Computed values

We ran EV93 on ZnSe (zinc selenide) (space group No. 21) and found that its photon energy at which the absorption coefficient reaches 10 μm⁻¹ is 3.074 eV, its reflectivity at 589 nm is 28.13 %, its n(589 nm) is 3.253, its extinction coefficient at 589 nm is 0.135, its n(193 nm) is 1.748 and its extinction coefficient at 193 nm is 2.408. As measured, ZnSe (F-43m) has a refractive index of 2.4 (mean value).
We ran DFT-HSE06 on ordered Sn₀.₄Ge₀.₆S₀.₂Te₀.₇Se₀.₁ (space group No. 6) and found that its photon energy at which the absorption coefficient reaches 10 μm⁻¹ is 1.009 eV, its reflectivity at 589 nm is 72.80 %, its n(589 nm) is 5.764, its extinction coefficient at 589 nm is 6.246, its n(193 nm) is 1.198 and its extinction coefficient at 193 nm is 2.197.
When Rh₄BiP₃S₄ (space group No. 146) is calculated with PBE0, the photon energy at which the absorption coefficient reaches 10 μm⁻¹ is 2.666 eV, the reflectivity at 589 nm is 38.50 %, the n(589 nm) is 4.270, the extinction coefficient at 589 nm is 0.000, the n(193 nm) is 2.154 and the extinction coefficient at 193 nm is 2.406.
When K₂TeCl₄I₂ (space group No. 139) is calculated with DFT-r2SCAN, the photon energy at which the absorption coefficient reaches 10 μm⁻¹ is 2.366 eV, the reflectivity at 589 nm is 21.28 %, the n(589 nm) is 2.713, the extinction coefficient at 589 nm is 0.002 and the n(193 nm) is 1.204.
When ordered Sc₀.₂₅Ga₀.₅Al₀.₂₅N (space group No. 40) is calculated with DFT-HSE06, the photon energy at which the absorption coefficient reaches 10 μm⁻¹ is 5.094 eV, the reflectivity at 589 nm is 14.70 %, the n(589 nm) is 2.244, the extinction coefficient at 589 nm is 0.000, the n(193 nm) is 3.056 and the extinction coefficient at 193 nm is 0.893.
We ran DFT-PBEsol on LaLuW₃O₁₂ (space group No. 9) and found that its photon energy at which the absorption coefficient reaches 10 μm⁻¹ is 3.986 eV, its reflectivity at 589 nm is 16.02 %, its n(589 nm) is 2.334, its extinction coefficient at 589 nm is 0.000, its n(193 nm) is 2.122 and its extinction coefficient at 193 nm is 1.033.
When Na₂TlNbO₄ (space group No. 121) is calculated with TM, the photon energy at which the absorption coefficient reaches 10 μm⁻¹ is 3.568 eV, the reflectivity at 589 nm is 13.93 %, the n(589 nm) is 2.191, the extinction coefficient at 589 nm is 0.000, the n(193 nm) is 2.130 and the extinction coefficient at 193 nm is 1.240.
When wurtzite beryllium selenide (space group No. 186) is calculated with MS2, the photon energy at which the absorption coefficient reaches 10 μm⁻¹ is 5.208 eV, the reflectivity at 589 nm is 18.11 %, the n(589 nm) is 2.482, the extinction coefficient at 589 nm is 0.000, the n(193 nm) is 4.118 and the extinction coefficient at 193 nm is 2.637.
We ran DFT (LDA) on SrSnO₃ (strontium stannate) (space group No. 74) and found that its photon energy at which the absorption coefficient reaches 10 μm⁻¹ is 3.196 eV, its reflectivity at 589 nm is 15.63 %, its n(589 nm) is 2.308, its extinction coefficient at 589 nm is 0.006, its n(193 nm) is 2.471 and its extinction coefficient at 193 nm is 0.753.
We ran DFT-HSE06 on Bi₅Sb₃O₁₄ (space group No. 2) and found that its photon energy at which the absorption coefficient reaches 10 μm⁻¹ is 2.780 eV, its reflectivity at 589 nm is 17.16 %, its n(589 nm) is 2.414, its extinction coefficient at 589 nm is 0.000, its n(193 nm) is 2.458 and its extinction coefficient at 193 nm is 1.256.
When ZnAs₂ (zinc diarsenide) (space group No. 33) is calculated with DFT-HSE06, the photon energy at which the absorption coefficient reaches 10 μm⁻¹ is 2.273 eV, the reflectivity at 589 nm is 35.84 %, the n(589 nm) is 3.981, the extinction coefficient at 589 nm is 0.096, the n(193 nm) is 1.774 and the extinction coefficient at 193 nm is 2.629.
When La₂W₃O₁₂ (lanthanum(III) tungstate) (space group No. 15) is calculated with BEEF-vdW, the photon energy at which the absorption coefficient reaches 10 μm⁻¹ is 4.112 eV, the reflectivity at 589 nm is 14.42 %, the n(589 nm) is 2.224, the extinction coefficient at 589 nm is 0.000, the n(193 nm) is 1.962 and the extinction coefficient at 193 nm is 0.976.
We ran DFT-PBEsol on SrPbTi₆O₁₄ (space group No. 6) and found that its photon energy at which the absorption coefficient reaches 10 μm⁻¹ is 3.159 eV, its reflectivity at 589 nm is 21.70 %, its n(589 nm) is 2.744, its extinction coefficient at 589 nm is 0.000, its n(193 nm) is 2.319 and its extinction coefficient at 193 nm is 1.318.
We ran DFT-PBEsol on Ga₆N₅P (space group No. 146) and found that its photon energy at which the absorption coefficient reaches 10 μm⁻¹ is 3.251 eV, its reflectivity at 589 nm is 22.80 %, its n(589 nm) is 2.816, its extinction coefficient at 589 nm is 0.168, its n(193 nm) is 2.658 and its extinction coefficient at 193 nm is 1.720.
We ran DFT-r2SCAN on K3Na3Cd3Sn2PbS12 (space group C2) and found that its photon energy at which the absorption coefficient reaches 10 μm⁻¹ is 2.455 eV, its reflectivity at 589 nm is 19.72 %, its n(589 nm) is 2.594, its extinction coefficient at 589 nm is 0.088, its n(193 nm) is 2.021 and its extinction coefficient at 193 nm is 1.484.
When MgSn₂O₃ (space group No. 12) is calculated with DFT-r2SCAN, the photon energy at which the absorption coefficient reaches 10 μm⁻¹ is 2.649 eV, the reflectivity at 589 nm is 19.89 %, the n(589 nm) is 2.610, the extinction coefficient at 589 nm is 0.001, the n(193 nm) is 1.647 and the extinction coefficient at 193 nm is 1.202.